Calculated properties

Compound	Space group	System	Functional	Remark	Result
Sb2AsS2	C2/m	Nb substituting for Sb (3-fold site), 1 in 12	HSE06+D3(BJ)	-	substitution energy 0.48 eV
LiFeAl2O6(010)	No. 12	d_slab = 8.4 Å	r2SCAN	not the ground state	valence band maximum below the vacuum level 6.67 eV
Ca2LaInS4	No. 10	-	PBEsol	-	theoretical electronic band gap 0.00 eV
Ni7Zn3(100)	No. 12	d_slab = 12.4 Å	HSE12s	doubtful: it includes the strain energy of another functional's geometry	surface formation energy 0.03 J/m^2
Cs2CaCl2I2	I4/mmm	S substituting for Cl, 1 in 10	DD-r²SCANH	-	theoretical E_gap (HOMO-LUMO) 3.892 eV; total magnetic moment per cell 1 μ_B; highest spin moment of any atom 0.516 μ_B
V3W3Mo	P-1	Re substituting for Mo, 1 in 4	MACE-MPA-0 (machine-learned potential)	-	substitution energy -0.50 eV
Sc2IrInO8	No. 65	neutral Sc vacancy, 24-site supercell	r2SCAN	doubtful: the average over energy may be far from the value at the Fermi level itself, and can even change the other way	average DOS within approximately ±0.4 eV of the Fermi level 0.433 states/eV per atom
CsMgTlCl6	No. 149	Se dopant on a Cl site, site fraction 1/18	HSE06	-	substitution energy 2.32 eV
Y4BiTe3	I4/mmm	neutral Y vacancy (next to 1 Bi and 5 Te), 40-atom cell	r²SCAN+SOC	-	average DOS within approximately ±0.4 eV of the Fermi level 0.465 states/eV per atom
BaIrRhP2(100)	No. 119	d_slab = 5.9 Å	PBEsol	doubtful: the cells may differ in a second way, such as a distortion that only some of them made, so their differences needn't come from the stated change	workfunction 4.11 eV
Mg2LaZn4	No. 139	-	PBEsol+D3(BJ)	doubtful: it includes the strain energy of another functional's geometry	ΔHf -0.20 eV/atom
NbW	Fd-3m	(111) surface, 18.5 Å film	HSE06	-	theoretical electronic band gap 0.00 eV
HfTiSe2Te2	No. 8	nanosheet, 1 ML	PET-OMat-S (machine-learned potential)	doubtful: it includes the strain energy of another functional's geometry	ΔHf -0.99 eV/atom
IrPt	R-3m	(10-11) surface, 7.1 Å film	r2SCAN	-	mean NN distance 2.660 Å; slab thickness d between the centres of the outermost atoms 6.361 Å; shortest interatomic contact 2.621 Å
BaMn2Sn2	No. 139	neutral He interstitial defect, 25-site supercell	r2SCAN	-	average DOS within approximately ±0.4 eV of the Fermi level 0.276 states/eV per atom; total magnetic moment per cell 0.000 μ_B; highest spin moment of any atom 4.252 μ_B
A15 V3Pd	No. 223	-	vdW-DF3-opt1	-	average DOS within approximately ±0.4 eV of the Fermi level 1.344 states/eV per atom
TaW3N4	No. 5	-	HSE06	-	average volume per atom 10.2 Å³/atom
La5NS4	No. 166	-	r2SCAN	-	length of lattice vector a 4.026 Å; lattice parameter c 51.26 Å; crystallographic density Dx 5.795 g/cm^3; mean NN distance 2.854 Å; shortest interatomic contact 2.700 Å
PtAg2(100)	No. 10	d_slab = 20.8 Å	BEEF-vdW	-	workfunction 4.96 eV
PbMn2Br6	-	sheet	PBEsol	-	electron affinity (EA) 4.29 eV
Au2Ag3Cu2(100)	No. 65	d_slab = 10.2 Å	HSE03	doubtful: it includes the strain energy of another functional's geometry	surface formation energy 0.96 J/m^2
PuPt2Si2	No. 129	-	AM05	not the ground state	average DOS within approximately ±0.4 eV of the Fermi level 1.803 states/eV per atom; spin polarization near EF 72.21 %; highest spin moment of any atom 5.034 μ_B
K2CdSnS4	No. 82	-	PET-OMAD-S (machine-learned potential)	-	ΔHf -0.86 eV/atom
Mg2PdAl(0001)	No. 194	d_slab = 12.9 Å	HSE06	-	theoretical electronic band gap 0.00 eV